Task: estimate the PBEsol+DMFT result for LaFe₂C₂ (space group No. 139) (+4.5% (001) biaxial strain).
Answer: largest lasting moment of a d shell in the paramagnet 0.149 μB, largest instantaneous moment of a d shell 1.722 μB and mass enhancement of the quasiparticles 1.214

Q: What does PBEsol+DMFT give for SrNiTeO6 (space group P312)?
A: The largest lasting moment of a d shell in the paramagnet is 0.025 μB and the largest instantaneous moment of a d shell is 1.175 μB.

Task: estimate the PBEsol+DMFT result for Fe₄AlGaB₄ (space group No. 12).
Answer: largest lasting moment of a d shell in the paramagnet 0.728 μB, largest instantaneous moment of a d shell 1.805 μB and mass enhancement of the quasiparticles 2.198

Q: What does PBEsol+DMFT give for SrCaIr2Fe2Ge4 (space group C222) (remark: doubtful: the result may owe much to the strain of another method's geometry)?
A: The largest lasting moment of a d shell in the paramagnet is 1.303 μB, the largest instantaneous moment of a d shell is 2.091 μB and the mass enhancement of the quasiparticles is 2.245.

Task: estimate the PBEsol+DMFT result for TiTaRuAl₅ (space group No. 123).
Answer: largest lasting moment of a d shell in the paramagnet 0.197 μB, largest instantaneous moment of a d shell 1.617 μB and mass enhancement of the quasiparticles 1.116

Task: estimate the PBEsol+DMFT result for RuIr₇ (space group No. 225).
Answer: largest lasting moment of a d shell in the paramagnet 0.113 μB, largest instantaneous moment of a d shell 1.561 μB and mass enhancement of the quasiparticles 1.033

Q: What does PBEsol+DMFT give for V₂PdAsS₄ (space group No. 164)?
A: The largest lasting moment of a d shell in the paramagnet is 0.220 μB, the largest instantaneous moment of a d shell is 1.807 μB and the mass enhancement of the quasiparticles is 1.279.

Task: estimate the PBEsol+DMFT result for CaCuO2 (space group P4/mmm) (-2% uniaxial strain along [100]).
Answer: largest lasting moment of a d shell in the paramagnet 0.226 μB, largest instantaneous moment of a d shell 0.790 μB and mass enhancement of the quasiparticles 2.027